Simulation summary

Crystal; Space group; Case; Method; Remark; Result
W; Im-3m; ordered alloy with bismuth at a site fraction x = 1/16 on the tungsten sublattice, W15Bi cell in Pm-3m, no net charge, uniaxial-stress tension in [100], other stress components zero; RPBE; -; "σ_true (tension, ε = 1%) 2.74 GPa; σ_true (tension, ε = 2.5%) 6.48 GPa; σ_true (tension, ε = 5%) 11.7 GPa; σ_true (tension, ε = 7.5%) 15.6 GPa; σ_true (tension, ε = 10%) 17.9 GPa; σ_true (tension, ε = 12.5%) 18.9 GPa"
polar Pca2₁ ZrO2 containing Zn on 3.12% of cation sites together with compensating O-site vacancies on 1.56% of O sites; -; (001) film, 0% biaxial strain, one Zr31ZnO63 SQS, lowest-barrier unconstrained switching path found, 32 f.u.; r2SCAN+rVV10; -; "VTS per cation 33.94 Å³; calculated electronic band gap (at the transition state) 4.32 eV"
4H-SiC; P63mc; vacancy of C next to interstitial H, on the hexagonal site of C, net spin 0 μB at charge +3 and 1 μB at charge +2, in a metastable form at charge +3; HISS; "one charge is never the lowest (negative U); such values missed their lab check"; "Eem^vert (e⁻ capture, initial q = +3) 1.71 eV; Franck-Condon photoionization energy for electron release from charge +2 3.21 eV; vertical emission energy for radiative capture of a hole by the defect in charge state +2 0.47 eV; optical ionization energy (vertical) for hole detrapping from charge +3 1.97 eV"
free-standing (100) slab of nonpolar orthorhombic (Pbcn) HfO2 with 6 cation layers; -; clean surfaces, biaxial strain ε = -1.5%, indices of the 4.9 × 5.7 × 5.2 Å bulk cell; r2SCAN+rVV10; "not checked against measurements; it may have no barrier to the lower form; only metastable"; "surface stress along the 5.13 Å cell edge (tensile positive) -3.16 N/m; surface stress in the in-plane direction orthogonal to the 5.13 Å edge of the surface cell (positive values tensile) 0.12 N/m; absolute value of the shear surface stress τxy with x parallel to the 5.13 Å lattice vector 0.00 N/m"
a-In–Ga–Zn–O with cation ratio In:Ga:Zn = 2:3:1; -; "O atom (bonded to 1 In and 3 Ga; 3.00 Å from the defect) at an O vacancy with one H 5.5 Å away (charge +1; as H on metal; the missing O was bonded to 1 In and 2 Ga; the metals nearest to the vacant site are Ga at 1.8 Å, Ga at 2.1 Å, In at 2.3 Å, Ga at 2.8 Å and Ga at 3.3 Å)"; r²SCAN; "not checked against measurements; a learned potential made the glass; without the cell's charged background, about 0.2 eV higher per unit of positive charge; with the core hole its sign may differ"; "initial-state contribution to the O 1s binding energy shift from the average over O atoms in the defect-free film 0.53 eV; initial-state chemical shift of the O 1s XPS binding energy from the same atom's defect-free value -0.02 eV"
H3O⁺-assisted scission of the Hf–O bond of Hf(OH)3–OTi(OH)3, a cluster model of doped or mixed HfO2, by HF in aqueous solution; -; with 3 extra waters treated explicitly, 1 mol L⁻¹ preassembled etchant, metal first coordinates the incoming group; PBE0-D3(BJ)/SMD//B3LYP-D4; "this method missed its lab check; the change with temperature is unreliable; the metal has fewer neighbors than in many solids, so may react far more easily than its film; the metal may hold too few waters; ωB97M-V's barriers on metals are below measured ones; forms with a further bridge, which can be much lower, were left out"; decadic logarithm of the Eyring–Polanyi rate per bond in s⁻¹ at 80 °C with the pre-formed etchant complex at 1 mol dm⁻³ 2.5
wurtzite AlN; P63mc; Hf on Al's site next to Li on Al's site, charge -1, atom: N with 2 Al at 1.83 Å, 1 Hf at 1.96 Å and 1 Li at 2.08 Å, 2.0 Å from the defect; r2SCAN ΔSCF; such values missed their lab check; "change in nitrogen 1s binding energy from its perfect-crystal value -1.24 eV; initial-state N 1s binding-energy shift with respect to the pristine crystal -0.98 eV; final-state contribution to the N 1s core-level shift relative to the perfect crystal -0.26 eV"
Σ5 (001) twist grain boundary in CsCl-type RhAl; -; -; r²SCAN; not checked against measurements; "Griffith work of fracture to the crystal's plain, relaxed surfaces 4.30 J m-2; W_sep (perfect crystal, cleaved on the boundary planes) 5.96 J m-2"
layered hexagonal GaN co-doped with 12.5 cat% Mg and 4.17 cat% Mo, held flat; -; fully relaxed, single Ga40Mg6Mo2N48 SQS; r2SCAN+rVV10; -; "effective number of nearest neighbors of Ga 3.7; average bond length of Ga 1.956 Å; effective number of nearest neighbors of Mg 4.1; average bond length of Mg 2.071 Å; effective number of nearest neighbors of Mo 3.8; average bond length of Mo 1.890 Å"
the aqueous cleavage of the Si-Si bond of Si(OH)3-SiH2BH3⁻ (a cluster model of boron-doped silicon) by HF2⁻; -; 3 further explicit waters, etchant at 1 mol/L, an alternative to the lowest path found, associative path; r2SCAN-D4/SMD//B3LYP-D4; "this method missed its lab check; continuum solvation is poor at so high a charge"; effective activation Gibbs energy at 25 °C (maximum rise above the lowest preceding minimum, reactants included) 115.4 kJ/mol
adsorbed Mn 4-mer on O-modified Ru(0001) (2×2 adlayer, θ = 1/4, hcp threefold sites); -; lowest in energy among the heaped or upright isomers; r2SCAN+rVV10; the slab's magnetism may be an artefact; "shortest Mn-Mn distance in the cluster 2.56 Å; distance to the nearest surface O atom 1.94 Å; net Bader charge of the cluster 1.87 e; μ_spin(cluster), Hirshfeld 0.5 Bohr magnetons; E_adh (vs. isolated cluster at its as-adsorbed geometry, positive if bound) 8.43 eV"
Lu-doped, O-deficient tetragonal HfO2 (P42/nmc) with Lu on 6.25% of cation sites and compensating vacancies on 1.56% of O sites; -; lattice-matched to the polar phase's (001) plane under +2% biaxial strain, own minimum-energy orientation, cation disorder from a single Hf30Lu2O63 SQS; r²SCAN; "not checked against measurements; the tetragonal cell is distorted, and is tetragonal only on average"; "shortest pseudocubic lattice parameter 5.088 Å; intermediate-length cell edge in the pseudocubic setting 5.141 Å; long-axis lattice parameter of the pseudocubic cell 5.360 Å"